DFT results

Crystal; Symmetry; Case; Theory; Calculated band gap [eV]; experiment
anatase-type ZrO2; I41/amd; on the lattice of SnO2; DFT (PBEsol); 3.8; unstrained ZrO2 (phase not stated): band gap = 5.8 eV
ZrTiSi2O8; No. 150; P321-type order, 0% pairs of dissimilar atoms; DFT (PBEsol); 3.6; -
Eu4Ag3InAs4; No. 187; P = 1.5 GPa; DFT-LDA; 0.0; -
PtCo3SiGe3; No. 6; -; r2SCAN meta-GGA; 0.0; -